First-principles data

crystal  space group  case  functional  remark  result
CsCl-type RuTi  -  -4.5% uniaxial deformation along [111]  SevenNet-l3i5 (machine-learned potential)  -  lowest optical-branch frequency at the BZ center (negative for an imaginary mode) 131.1 1/cm
ZrVGa  I4/mmm  on the lattice of ZrVSn  DFT-HSE06  -  lowest optical-branch frequency at the BZ center (negative for an imaginary mode) 88.50 1/cm
LiZn2InO4  I-42m  -  DFT-PBEsol  -  mean atomic volume 12.3 Å³ per atom
ZnPtHfMg  F-43m, No. 216  under biaxial strain of -0.75% in the (001) plane  DFT-PBEsol  -  lowest optical-branch frequency at the BZ center (negative for an imaginary mode) 97.75 1/cm
Ni2TaSi2  Fmmm, No. 69  -  PBEsol+DMFT  -  calculated band gap 0.00 eV
Co3Cr  Pm-3m, No. 221  -  PET-OMat-S (machine-learned potential)  -  mean atomic volume 10.7 Å³ per atom
TiZrBe4  Immm, No. 71  under biaxial strain of +0.5% in the (001) plane  DFT-r2SCAN  without LO-TO splitting  highest-frequency Γ mode without LO–TO splitting 637 1/cm
GaSbO3  R3m  -  DFT-r2SCAN  -  directional harmonic mean hole mass ⟨1/mh*⟩⁻¹ 1.596 m_e
rock-salt BaTe  Fm-3m, No. 225  under biaxial strain of +0.75% in the (001) plane  DFT-PBEsol  -  lowest optical-branch frequency at the BZ center (negative for an imaginary mode) 90.55 1/cm; lattice thermal conductivity at 300 K, averaged over x, y and z 7.177 W m-1 K-1; κL perpendicular to c at 300 K 6.876 W m-1 K-1; κph ∥ c at 300 K 7.780 W m-1 K-1; lattice thermal conductivity (κxx + κyy + κzz)/3 at 300 K with one isotope per element 7.368 W m-1 K-1
B33 NiTi  Cmcm  -  DFT-r2SCAN  -  lowest optical-branch frequency at the BZ center (negative for an imaginary mode) 155.1 1/cm
Mg2Cd2S3Se  Pmm2, No. 25  -  WC  doubtful  directional harmonic mean hole mass ⟨1/mh*⟩⁻¹ 0.452 m_e
CoAsS  P213, No. 198  in the RhAsS lattice  DFT-HSE06  -  calculated lowest direct band-gap energy E_dir 2.002 eV
AlYLi2Se2S2  C2, No. 5  -  DFT-PBEsol  -  ΘD (elastic) 215.5 K
In3GaAs4  P-4m2  on the lattice of In3GaSb4  DFT (LDA)  -  lowest optical-branch frequency at the BZ center (negative for an imaginary mode) 45.88 1/cm
GeZr2O6  Cm, No. 8  -  DFT-r2SCAN  -  mean separation ⟨d⟩ between zirconium and its 6 closest neighbors 2.095 Å
VHf2CN2  Cm, No. 8  -  DFT-HSE06  doubtful: it includes the strain energy of another functional's geometry  formation enthalpy -0.91 eV/atom